Simulation summary

When an O vacancy with added H and NH2 near the interface of SiO2 on Si(001) (model 2) (0.8 Å into the Si from interface 1) is calculated with r2SCAN meta-GGA (remark: one site in one model; a lower structure may be missing; not checked against measurements), the binding energy (positive if bound) relative to a free H atom and a free NH2 radical (charge 0 before and after) is 4.68 eV, the binding energy (positive if bound) relative to a free H atom and a free NH2 radical (Fermi level at the VBM of Si) is 4.68 eV, the binding energy (positive if bound) relative to a free H atom and a free NH2 radical (Fermi level at mid-gap of Si) is 4.68 eV and the binding energy (positive if bound) relative to a free H atom and a free NH2 radical (Fermi level at the CBM of Si) is 4.68 eV.